compound; symmetry; theory; bulk modulus [GPa]
Ba3SrPo4; Pm-3m; PET-MAD-S 1.6 (machine-learned potential); 31
Cu3NiAl4; P4/mmm; MACE-MPA-0 (machine-learned potential); 135
Fe2Ni5; C2/c; PBEsol; 219
Ir3Co4; P-1; PBEsol; 296
Ca3InGa; Cmcm; PBEsol; 31
SrCo3Rh2P2; Cm; r2SCAN; 148
HfSe4; P4/mcc; r2SCAN; 44
Co4Ni5Pt; Amm2; r2SCAN; 223
Ba3Sr2Pd; Immm; PBEsol; 13
SnGe2SSe5; Cm; PET-MAD-S 1.6+D3(BJ) (machine-learned potential); 41
ZrTaW4; P6_3mc; EAM (force field); 227
Ba3Sr5Ca2Zn2; Imm2; PBEsol; 15
TiPdSi; P-62m; PET-MAD-S 1.6 (machine-learned potential); 170
HfCoSi; P4/nmm; PBEsol; 187
Ga4B2N4AsP; Cm; r2SCAN; 173
CrAl2; I4_1/amd; MACE-MPA-0 (machine-learned potential); 87
BaLa2Co; P-3m1; MACE-MPA-0 (machine-learned potential); 20
Ru9Ir; P-6m2; GFN1-xTB (tight binding); 212
Sc5Pd4Zn; P4/mmm; PBEsol; 113
InAl3P3As; Pm; HSE06; 81
CrIr5; Amm2; r2SCAN; 364
Sr2MnReSi2; P-4m2; r2SCAN; 27
MgHgZn4Te6; Cm; PET-MAD-S 1.6 (machine-learned potential); 43
Y4Si3GeO14; P2_1; SevenNet-0+D3(BJ) (machine-learned potential); 144